Task: estimate the transition-state theory on r²SCAN+rVV10 result for the reaction Al-O + NH3 → Al-NH2 + H-O of one molecule with one Al-O bond in amorphous Al2SiO5 (at one 1.8 Å bond picked as typical, with the attacked Al bonded to 4 O, and the leaving O to 3 Al at angles of 123° and 127° to the bond) (remark: not checked against measurements; a learned potential made the glass; other bonds change too; may be several orders of magnitude too high; the search is unsure in glasses with a metal; the attacked bond doesn't fully break; no tunnelling or back reaction).
Answer: log10 of the reaction rate per bond in s⁻¹ at 25 °C, in equilibrium with the gas at 1 bar -45.6